Simulation summary

* gaseous PtBr2(CO)2, name: dibromodicarbonylplatinum: binary-encounter-Bethe (BEB) theory on Hartree-Fock orbitals with an ωB97M-V threshold (remark: not checked against measurements; Hartree-Fock's electronic state may differ from DFT's) ionization rate constant K<sub>iz</sub> for Maxwellian electrons at T<sub>e</sub> = 2 eV 5.9e-16 m³/s, ionization rate constant K<sub>iz</sub> for Maxwellian electrons at T<sub>e</sub> = 3 eV 4.5e-15 m³/s, ionization rate constant K<sub>iz</sub> for Maxwellian electrons at T<sub>e</sub> = 5 eV 2.7e-14 m³/s, ionization rate constant K<sub>iz</sub> for Maxwellian electrons at T<sub>e</sub> = 10 eV 1.3e-13 m³/s